Computed values

* In,Ta-codoped polar orthorhombic ZrO2 (Pca2₁) with 12.5% In and 12.5% Ta on the cation sites, unstressed, disorder represented by a single Zr24In4Ta4O64 quasirandom cell: r2SCAN+rVV10 (remark: not checked against measurements) mean electronic dielectric constant 5.07
* charge-compensated Ba-doped tetragonal Hf0.5Zr0.5O2 (P42/nmc) with Ba on 6.25% of cation sites and vacancies on 3.12% of O sites, lattice-matched to the polar phase's (111) plane under +2% biaxial strain, own minimum-energy orientation, cation disorder from a single Hf15Zr15Ba2O62 SQS: r²SCAN (remark: not checked against measurements; the tetragonal cell is distorted, and is tetragonal only on average) mean electronic dielectric constant 4.76
* polar o-ZrO2 co-doped with cation-site Nb (6.25%) and anion-site N (3.12%), unstressed, disorder represented by a single Zr30Nb2O62N2 quasirandom cell: HSE06 (remark: not checked against measurements) mean electronic dielectric constant 4.86
* P21/c HfO2 with 50% Zr on the cation sublattice in a layered arrangement that sequentially fills neighboring cation planes normal to the polar-phase a axis, Hf16Zr16O64 periodic cell, no epitaxial constraint, relaxed lattice: PBEsol (remark: not checked against measurements) mean electronic dielectric constant 5.13
* charge-compensated Gd-doped tetragonal ZrO2 (P42/nmc) with Gd on 6.25% of cation sites and vacancies on 1.56% of O sites, lattice-matched to the polar phase's (111) plane under +1% biaxial strain, own minimum-energy orientation, cation disorder from a single Zr30Gd2O63 SQS: LDA (remark: not checked against measurements) mean electronic dielectric constant 5.49
* monoclinic ZrO2, space group P21/c, doped with aluminum (6.25% of cation sites) and containing 1.56% compensating oxygen vacancies, unstressed, disorder represented by a single Zr30Al2O63 quasirandom cell: HSE06 (remark: not checked against measurements) mean electronic dielectric constant 4.41
* monoclinic (P21/c) ZrO2 with La on 6.25% of the cation sites, Al on 6.25% of the cation sites and compensating vacancies on 3.12% of the O sites, stress-free, one quasi-random Zr28La2Al2O62 cell: LDA (remark: not checked against measurements) mean electronic dielectric constant 5.16
* polar orthorhombic (Pca21) Hf0.5Zr0.5O2 with Ca on 6.25% of the cation sites and Nb on 12.5% of the cation sites, stress-free, one quasi-random Hf13Zr13Nb4Ca2O64 cell: LDA (remark: not checked against measurements) mean electronic dielectric constant 5.49
* charge-compensated Mg-doped tetragonal ZrO2 (P42/nmc) with Mg on 3.12% of cation sites and vacancies on 1.56% of O sites, lattice-matched to the polar phase's (111) plane under -2% biaxial strain, own minimum-energy orientation, cation disorder from a single Zr31MgO63 SQS: r2SCAN+rVV10 (remark: not checked against measurements) mean electronic dielectric constant 5.02
* charge-compensated La-doped tetragonal ZrO2 (P42/nmc) with La on 12.5% of cation sites and vacancies on 3.12% of O sites, lattice-matched to the polar phase's (111) plane under 0% biaxial strain, own minimum-energy orientation, cation disorder from a single Zr28La4O62 SQS: LDA (remark: not checked against measurements) mean electronic dielectric constant 5.46
* tetragonal (P42/nmc) ZrO2 with uncompensated O vacancies on 1.56% of the O sites, Zr32O63 supercell in its lowest-energy orientation, clamped to the 0% biaxially strained (001) plane of the polar phase: PBEsol (remark: not checked against measurements) mean electronic dielectric constant 5.78
* monoclinic (P21/c) HfO2 with Y on 12.5% of the cation sites and Nb on 12.5% of the cation sites, stress-free, one quasi-random Hf24Y4Nb4O64 cell: r²SCAN (remark: not checked against measurements) mean electronic dielectric constant 4.70
* polar orthorhombic (Pca21) HfO2 with Y on 6.25% of the cation sites and compensating vacancies on 1.56% of the O sites, with the dopants filling adjacent cation planes in turn, normal to the polar phase's c axis, stress-free, Hf30Y2O63 cell: PBEsol (remark: not checked against measurements) mean electronic dielectric constant 5.07
* t-phase Hf0.5Zr0.5O2 (P42/nmc) doped with 12.5% V (cation-site basis) and 6.25% N (anion-site basis), unstressed, disorder represented by a single Hf14Zr14V4O60N4 quasirandom cell: PBEsol (remark: not checked against measurements; the tetragonal cell is distorted, and is tetragonal only on average) mean electronic dielectric constant 5.82
* monoclinic (P21/c) Hf0.5Zr0.5O2 with Al on 6.25% of the cation sites, Ce on 3.12% of the cation sites and compensating vacancies on 1.56% of the O sites, stress-free, one quasi-random Zr15Hf14Al2CeO63 cell: PBEsol (remark: not checked against measurements) mean electronic dielectric constant 5.13
* tetragonal ZrO2 (P42/nmc), 0% biaxial strain relative to the polar phase's (011) plane, lowest-energy orientation for this phase: r2SCAN+rVV10 (remark: not checked against measurements) mean electronic dielectric constant 5.08
* polar o-ZrO2 co-doped with cation-site V (12.5%) and anion-site N (6.25%), unstressed, disorder represented by a single Zr28V4O60N4 quasirandom cell: PBEsol (remark: not checked against measurements; a more distorted form of the stress-free polar phase is lower) mean electronic dielectric constant 5.93
* charge-compensated Ho-doped tetragonal Hf0.5Zr0.5O2 (P42/nmc) with Ho on 6.25% of cation sites and vacancies on 1.56% of O sites, unstressed, disorder represented by a single Hf15Zr15Ho2O63 quasirandom cell: r²SCAN (remark: not checked against measurements) mean electronic dielectric constant 4.86
* charge-compensated Sc-doped tetragonal HfO2 (P42/nmc) with Sc on 6.25% of cation sites and vacancies on 1.56% of O sites, unstressed, disorder represented by a single Hf30Sc2O63 quasirandom cell: PBEsol (remark: not checked against measurements) mean electronic dielectric constant 5.16
* Ga-Ta co-doped m-Hf0.5Zr0.5O2 (P21/c), 12.5 cat% Ga and 12.5 cat% Ta, unstressed, disorder represented by a single Hf12Zr12Ga4Ta4O64 quasirandom cell: HSE06 (remark: not checked against measurements) mean electronic dielectric constant 4.44
* polar orthorhombic (Pca21) Hf0.5Zr0.5O2 with Sb on 18.8% of the cation sites and compensating vacancies on 4.69% of the O sites, unstressed, disorder represented by a single Hf13Zr13Sb6O61 quasirandom cell: HSE06 (remark: not checked against measurements) mean electronic dielectric constant 4.77
* polar o-ZrO2 co-doped with cation-site Ga (6.25%) and anion-site F (3.12%), unstressed, disorder represented by a single Zr30Ga2O62F2 quasirandom cell: LDA (remark: not checked against measurements) mean electronic dielectric constant 5.37
* tetragonal HfO2:Ti (P42/nmc, Ti at 12.5% of cations), lattice-matched to the polar phase's (001) plane under 0% biaxial strain, own minimum-energy orientation, cation disorder from a single Hf28Ti4O64 SQS: r2SCAN+rVV10 (remark: not checked against measurements; the tetragonal cell is distorted, and is tetragonal only on average) mean electronic dielectric constant 4.90
* tetragonal (P42/nmc) Hf0.25Zr0.75O2 with uncompensated O vacancies on 6.25% of the O sites, unstressed, disorder represented by a single Zr24Hf8O60 quasirandom cell: PBEsol (remark: not checked against measurements) mean electronic dielectric constant 6.69
* P42/nmc ZrO2 containing 6.25 cation% Y, 6.25 cation% Ga and compensating vacancies on 3.12% of O sites, unstressed, disorder represented by a single Zr28Y2Ga2O62 quasirandom cell: PBEsol (remark: not checked against measurements) mean electronic dielectric constant 5.41
* tetragonal (P42/nmc) Hf0.5Zr0.5O2 with N on 1.56% of the anion sites and F on 1.56% of the anion sites, stress-free, one quasi-random Hf16Zr16O62NF cell: PBEsol (remark: not checked against measurements) mean electronic dielectric constant 5.39
* In,Ta-codoped polar orthorhombic Hf0.5Zr0.5O2 (Pca2₁) with 3.12% In and 3.12% Ta on the cation sites, unstressed, disorder represented by a single Hf15Zr15InTaO64 quasirandom cell: LDA (remark: not checked against measurements) mean electronic dielectric constant 5.35
* polar o-HfO2 co-doped with cation-site Nb (12.5%) and anion-site N (6.25%), unstressed, disorder represented by a single Hf28Nb4O60N4 quasirandom cell: HSE06 (remark: not checked against measurements) mean electronic dielectric constant 4.81
* tetragonal (P42/nmc) Hf0.25Zr0.75O2 with Sc on 6.25% of the cation sites and compensating vacancies on 1.56% of the O sites, stress-free, one quasi-random Zr23Hf7Sc2O63 cell: PBEsol (remark: not checked against measurements) mean electronic dielectric constant 5.45
* monoclinic HfO2, space group P21/c, doped with neodymium (18.8% of cation sites) and containing 4.69% compensating oxygen vacancies, unstressed, disorder represented by a single Hf26Nd6O61 quasirandom cell: r²SCAN (remark: not checked against measurements) mean electronic dielectric constant 4.43
* tetragonal (P42/nmc) Hf0.5Zr0.5O2 with uncompensated O vacancies on 6.25% of the O sites, unstressed, disorder represented by a single Hf16Zr16O60 quasirandom cell: r2SCAN+rVV10 (remark: not checked against measurements) mean electronic dielectric constant 5.89
* Ga,Nb-codoped polar orthorhombic ZrO2 (Pca2₁) with 3.12% Ga and 3.12% Nb on the cation sites, unstressed, disorder represented by a single Zr30GaNbO64 quasirandom cell: PBEsol (remark: not checked against measurements) mean electronic dielectric constant 5.55